Simulation summary

SiH3 adsorbed on the Mo(110) surface precovered with 1.7 × 10^14 (CH3)3CN/cm² (surface cell area 1.75 nm²) was studied in rev-vdW-DF2 (remark: this method missed its lab check on clean surfaces; an adsorbed state may be short-lived; the clean surface's cell may differ in width), where its shift in adsorption energy vs. the clean surface (positive if weaker) equals -0.08 eV.

Within RPBE//rev-vdW-DF2, the CH3CH2OH adsorbate on ruthenium (0001) with ethylbenzene preadsorbed at an areal density of 1.3 nm⁻² (1.59 nm² cell, PhEt: ethylbenzene) (remark: the same calculation in rev-vdW-DF2 missed its lab check on clean surfaces; the clean surface's cell may differ in width) is found to have a shift in adsorption energy vs. the clean surface (positive if weaker) of 0.19 eV.